DFT results

Q: What does PBE give for L12 MnPt3 (space group Pm-3m) (remark: doubtful)?
A: The Voigt–Reuss–Hill shear modulus is 89.86 GPa, the Hill Young's modulus E$_{H}$ is 237.0 GPa, the C$_{11}$ is 304.9 GPa, the Poisson's ratio (Hill) is 0.319, the longitudinal wave speed c$_{L}$ in a polycrystal is 4.381 km s⁻¹ and the aggregate shear-wave velocity V$_{S}$ is 2.261 km s⁻¹.

Task: estimate the r2SCAN result for KSnP (space group P63mc) (on the lattice of KSnAs).
Answer: Voigt–Reuss–Hill shear modulus 17.41 GPa, Hill Young's modulus E$_{H}$ 41.62 GPa, C$_{11}$ 53.65 GPa, C$_{12}$ 10.68 GPa and C$_{13}$ 10.69 GPa

Task: estimate the MACE-MPA-0 (machine-learned potential) result for CaGa2Al2 (space group Imm2).
Answer: Voigt–Reuss–Hill shear modulus 20.10 GPa and Hill Young's modulus E$_{H}$ 52.90 GPa

Task: estimate the EAM (force field) result for trigonal Ag$_{2}$Co (space group P$\bar{3}$m1, no. 164) (remark: not the ground state).
Answer: Voigt–Reuss–Hill shear modulus 46.86 GPa, Hill Young's modulus E$_{H}$ 125.7 GPa, C$_{11}$ 210.3 GPa, C$_{12}$ 100.6 GPa, C$_{13}$ 87.22 GPa and C$_{33}$ 221.5 GPa

Task: estimate the GFN1-xTB (tight binding) result for 4H-Ge.
Answer: Voigt–Reuss–Hill shear modulus 31.53 GPa, Hill Young's modulus E$_{H}$ 82.23 GPa, C$_{11}$ 115.1 GPa, C$_{12}$ 52.42 GPa, C$_{13}$ 42.05 GPa and C$_{33}$ 126.8 GPa
Experimentally, Ge (Fd-3m) has a shear modulus of 54.8 GPa and a Young's modulus of 133 GPa (polycrystal, 298 K).

Task: estimate the SevenNet-l3i5+D3(BJ) (machine-learned potential) result for rhombohedral Sb$_{2}$Se$_{3}$.
Answer: Voigt–Reuss–Hill shear modulus 20.68 GPa, Hill Young's modulus E$_{H}$ 54.26 GPa, C$_{11}$ 82.13 GPa, C$_{12}$ 34.33 GPa, C$_{13}$ 37.20 GPa and C$_{33}$ 57.04 GPa

Q: What does SevenNet-0 (machine-learned potential) give for rhombohedral TaZrCSi (space group R3m, no. 160)?
A: The Voigt–Reuss–Hill shear modulus is 67.17 GPa, the Hill Young's modulus E$_{H}$ is 177.7 GPa, the C$_{11}$ is 248.7 GPa, the C$_{12}$ is 109.5 GPa, the C$_{13}$ is 135.6 GPa and the C$_{33}$ is 249.2 GPa.

Q: What does SevenNet-l3i5 (machine-learned potential) give for tetragonal CrVN$_{2}$ (space group P4/mmm, no. 123)?
A: The Voigt–Reuss–Hill shear modulus is 51.23 GPa, the Hill Young's modulus E$_{H}$ is 144.9 GPa, the C$_{11}$ is 338.9 GPa, the C$_{12}$ is 301.9 GPa, the C$_{13}$ is 187.9 GPa and the C$_{33}$ is 498.6 GPa.

Task: estimate the PET-OMat-S (machine-learned potential) result for ScPd3 (space group Pm-3m) (on the lattice of ScAl3).
Answer: Voigt–Reuss–Hill shear modulus 38.78 GPa, Hill Young's modulus E$_{H}$ 102.5 GPa, C$_{11}$ 126.7 GPa, C$_{12}$ 80.66 GPa, C$_{44}$ 55.00 GPa and Poisson's ratio (Hill) 0.322

Task: estimate the LDA result for ScPO4 (space group I-4).
Answer: Voigt–Reuss–Hill shear modulus 16.21 GPa, Hill Young's modulus E$_{H}$ 46.09 GPa, C$_{11}$ 123.2 GPa, C$_{12}$ 78.53 GPa and C$_{13}$ 91.05 GPa

Q: What does PBEsol give for orthorhombic Al$_{4}$PBi$_{2}$Sb (space group Pmm2, no. 25)?
A: The Voigt–Reuss–Hill shear modulus is 27.73 GPa and the Hill Young's modulus E$_{H}$ is 71.05 GPa.

Task: estimate the MACE-MPA-0 (machine-learned potential) result for monoclinic Sn$_{11}$Ga (space group Cm, no. 8).
Answer: Voigt–Reuss–Hill shear modulus 9.95 GPa, Hill Young's modulus E$_{H}$ 27.80 GPa, Poisson's ratio (Hill) 0.396, longitudinal wave speed c$_{L}$ in a polycrystal 2.902 km s⁻¹, aggregate shear-wave velocity V$_{S}$ 1.203 km s⁻¹ and Debye temperature Θ$_{D}$ from the average sound velocity 134.0 K